We ran r2SCAN on hexagonal Sc₃Mn₃Al₇Si₅ (P6₃/mmc) and found that its mean Bader charge (Sc) is 1.48 e, its mean Bader charge (Mn) is -1.24 e, its mean Bader charge (Al) is 0.75 e and its mean Bader charge (Si) is -1.19 e.
When triclinic Ni₂Mn₃V(PO₄)₆ (P1) is calculated with r2SCAN+U, the mean Bader charge (Ni) is 1.46 e, the mean Bader charge (Mn) is 2.04 e, the mean Bader charge (V) is 2.32 e, the mean Bader charge (P) is 3.90 e and the mean Bader charge (O) is -1.45 e.
We ran r2SCAN+rVV10 on rhombohedral CaHgAl₂Br₈ (R3̄) and found that its mean Bader charge (Ca) is 1.58 e, its mean Bader charge (Hg) is 0.00 e, its mean Bader charge (Al) is 2.36 e and its mean Bader charge (Br) is -0.79 e.
We ran r2SCAN+rVV10 on rhombohedral Rb₈HBr₃Cl₄ (R3̄m) and found that its mean Bader charge (Rb) is 0.84 e, its mean Bader charge (H) is -0.79 e, its mean Bader charge (Br) is -0.83 e and its mean Bader charge (Cl) is -0.86 e.